Computed values

crystal & system & method & remark & activation energy of non-dissociative desorption at 400 °C (Arrhenius) [eV] & log10(k_des/s⁻¹) for molecular desorption at 250 °C & log10(k_des/s⁻¹) for molecular desorption at 400 °C & log10(k_des/s⁻¹) for molecular desorption at 550 °C \\
\hline
hydroxylated monoclinic HfO2(-111) slab with a terminal OH density of 2.3 nm⁻² and a bridging OH density of 2.3 nm⁻² & MoO2Cl2 adsorbed on a full inhibitor layer of butanethiol (bound by BuSH + OH* → C4H9S* + H2O; 3.8 per nm²), less one molecule per cell,, slab cell with a surface area of 1.31 nm² & transition-state theory on optB88-vdW//r2SCAN+rVV10 & not checked against measurements; with estimated vibrations & 1.69 & 0.8 & 4.5 & 6.7 \\